First-principles data

1. tetragonal lanthanum iridium copper silicide La2Ir4CuSi3 (space group P-4m2, No. 115), neutral Si vacancy (5-fold site), relative to the pure elements, supercell of 30 atoms: SOGGA (remark: doubtful: it includes the strain energy of another functional's geometry) E_f 4.4 eV
2. orthorhombic ordered In0.6Al0.4P0.2As0.8 (space group Imm2, No. 44), (100)-oriented surface, thickness t = 8.3 Å: r²SCAN surface formation energy 0.7 J/m^2
3. Au12CuIn3 (space group P4/mmm): OFR2 N(E) within ~0.4 eV of EF 0.329 states/eV per atom
4. orthorhombic strontium platinum zinc germanide Sr2Pt3ZnGe4 (space group C222, No. 21), substitutional Sn on the Ge site (site 3 of 3), substituted fraction x = 1/12: optB88-vdW N(E) within ~0.4 eV of EF 0.419 states/eV per atom
5. L21 MnPd2In, (110)-oriented surface, thickness t = 8.9 Å: GGA-PBEsol vacuum work function 4.6 eV
6. orthorhombic Zr-Co-Al compound Zr2Co2Al (space group Immm, No. 71), (100)-oriented surface, thickness t = 8.0 Å: GGA-PBEsol calculated band gap 0.0 eV
7. tetragonal nickel indium telluride Ni5InTe (space group P4/mmm, No. 123), neutral antisite Ni on the Te sublattice, supercell of 28 atoms: r²SCAN N(E) within ~0.4 eV of EF 0.805 states/eV per atom, spin polarisation in the vicinity of the Fermi level -18.07 %, net magnetic moment of the simulation cell (spin only) 1.694 Bohr magnetons, largest on-site spin moment 0.763 Bohr magnetons
8. hexagonal ordered Cs0.5Rb0.5LaO2 (space group P-6m2, No. 187), (11-20)-oriented surface, thickness t = 9.3 Å: r2SCAN+D4 calculated minimum direct energy gap 2.116 eV
9. Mn3Co2 (space group C2/m), (110) surface, 8.8 Å film: r²SCAN (remark: doubtful: it includes the strain energy of another functional's geometry) surface formation energy 3.6 J/m^2
10. cubic V-Mo-Os compound V2MoOs (space group Fm-3m, No. 225): revTPSS calculated band gap 0.0 eV
11. In4Ga2ScAlO12 (space group P1): DFT-LDA (remark: doubtful: it includes the strain energy of another functional's geometry) formation energy per atom -2.3 eV/atom
12. A15 triniobium aluminide (space group Pm-3n, No. 223), substitutional Cd on the Al site, with 25% cadmium: MVS N(E) within ~0.4 eV of EF 1.148 states/eV per atom
13. monoclinic Ta6SbAs8P3 (space group Cm, No. 8), middle one of the dopant pairs: OFR2 N(E) within ~0.4 eV of EF 0.150 states/eV per atom
14. monoclinic CdZn2STeSe (space group Cm, No. 8): vdW-DF-C09 mixing energy relative to CdZn2STe2 and CdZn2SSe2 in the P3m1 structure 5.202 meV per atom
15. SrAg5In (space group I-4m2), (100) surface, 3.6 Å film: GGA-PBEsol surface formation energy 1.0 J/m^2
16. H4MnPO5F (space group P-1): r²SCAN calculated widest band gap in the vicinity of the Fermi level 3.345 eV, calculated gap between the highest occupied and lowest unoccupied levels 3.345 eV
17. hexagonal Mn-Al compound MnAl5 (space group P-62m, No. 189), (10-10)-oriented surface, thickness t = 16.2 Å: r2SCAN-L (remark: doubtful: it includes the strain energy of another functional's geometry) surface formation energy 1.3 J/m^2
18. CuSn2 (space group Pnma), (001) surface, 17.6 Å film: HISS+SOC (remark: doubtful: it includes the strain energy of another functional's geometry) surface formation energy 0.4 J/m^2
19. hexagonal Sc-Co-In compound Sc3Co2In4 (space group P-6, No. 174), neutral antisite Sc on the In sublattice (10-fold site), relative to the pure elements, supercell of 27 atoms: BEEF-vdW (remark: doubtful: it includes the strain energy of another functional's geometry) E_f -0.1 eV
20. trigonal magnesium cadmium zinc selenide MgCdZnSe3 (space group P3m1, No. 156), neutral Mg vacancy, relative to the pure elements, supercell of 54 atoms: GGA-PBEsol E_f 4.6 eV
21. tetragonal strontium copper tungstate (space group I4/m, No. 87), (100)-oriented surface, thickness t = 10.7 Å: HSE ionization potential 6.4 eV
22. cubic Ba-Pd-Zn compound Ba3Pd4Zn4 (space group I-43m, No. 217): DFT-LDA (remark: doubtful: it includes the strain energy of another functional's geometry) formation energy per atom -0.5 eV/atom
23. monoclinic lanthanum zinc carbide LaZnC (space group C2/m, No. 12), substitutional Ga on the Zn site, substituted fraction x = 1/8: vdW-DF-C09 N(E) within ~0.4 eV of EF 0.648 states/eV per atom
24. K4CuAgSb2 (space group C2/m): r²SCAN bulk modulus K 19 GPa
25. Ta4VGe3 (space group I4/mcm): PET-OMAD-S (machine-learned potential) bulk modulus K 196 GPa
26. monoclinic AgTeI (space group C2/m, No. 12), (100)-oriented surface, thickness t = 10.9 Å: HSE ionization potential 5.9 eV
27. monoclinic Sn3GeSi2 (space group Cm, No. 8), substitutional As on the Sn site (site 2 of 6), substituted fraction x = 1/18: optB86b-vdW (remark: doubtful: it includes the strain energy of another functional's geometry) substitution energy E_sub 0.3 eV
28. rhombohedral Y2CBr2 (space group R-3m, No. 166), 2D sheet, 1L: HSEsol+SOC calculated minimum direct energy gap 1.644 eV, directionally averaged hole effective mass (harmonic mean) 0.675 m_e
29. tetragonal AgCuAlInTe4 (space group I-4, No. 82): evGW0@r2SCAN calculated band gap 0.8 eV
30. monoclinic copper mercury indium telluride CuHgInTe3 (space group Cm, No. 8), neutral antisite Cu on the Te sublattice (next to 1 Cu, 1 Hg and 2 In), supercell of 36 atoms: r2SCAN+rVV10 calculated gap between the highest occupied and lowest unoccupied levels 0.000 eV
31. rhombohedral rubidium manganese mercury chloride Rb2MnHgCl6 (space group R-3, No. 148): MACE-MPA-0 (machine-learned potential) (remark: not the ground state) elastic stiffness c11 37.99 GPa, elastic stiffness c12 41.90 GPa, elastic stiffness c13 24.93 GPa, elastic stiffness c33 44.98 GPa, elastic stiffness c44 -2.97 GPa
32. tetragonal strontium telluride SrTe2 (space group I4/mcm, No. 140), (100)-oriented surface, thickness t = 10.4 Å: GGA-PBEsol CBM depth below vacuum 3.7 eV